{"compound": "zirconium trialuminide", "space_group": "I4/mmm", "system": "free-standing (001) nanofilm (thickness 2.8 nm), D0₂₃, 19 atomic layers, symmetric Al termination, cleaved 2.14 Å above the next Al–Zr plane", "method": "DFT (r2SCAN)", "density of states at the Fermi level [states/(eV atom)]": 0.361}
{"compound": "titanium", "space_group": "P63/mmc", "system": "free-standing (0001) nanofilm (thickness 0.46 nm), 2-atomic-layer-thick film", "method": "PBEsol on rescaled r2SCAN geometries", "density of states at the Fermi level [states/(eV atom)]": 2.58}
{"compound": "ruthenium aluminide", "space_group": "Pm-3m", "system": "Zr randomly substituted for Al, 6.1 defects per 100 lattice sites, i.e. 12% of the Al sublattice", "method": "DFT (PBEsol)", "density of states at the Fermi level [states/(eV atom)]": 0.82}
{"compound": "TaP", "space_group": "I41md", "system": "free-standing 1.14 nm thick (001) film, 8 atomic layers, unlike faces with the top one Ta-terminated, with 9 Cl atoms/nm² adsorbed in an ordered layer on the top face", "method": "RPBE on rescaled r2SCAN geometries", "electronic density of states D(EF) per atom of the conducting material [states/(eV atom)]": 0.347}